According to Boltzmann equation in PET-MAD, on a structure that the potential relaxed and DFT didn't, BiO3RbSr in P63 (temperature: 300) has a Tr(κL)/3 at room temperature (BTE, ML interatomic potential) of 1.31 W/m·K, a largest principal value of the lattice thermal conductivity tensor at room temperature (machine learning interatomic potential, phonon BTE) of 1.56 W/m·K, a smallest principal value of the MLIP-based BTE lattice thermal conductivity tensor at room temperature of 1.18 W/m·K, a κph anisotropy ratio (max/min, 300 K, MLFF + BTE) of 1.33, an average lattice thermal conductivity without isotope scattering at room temperature from the Boltzmann transport equation with a machine-learned interatomic potential of 1.31 W/m·K and a mean relative phonon linewidth at room temperature (BTE, machine-learning potential) of 5.5 %.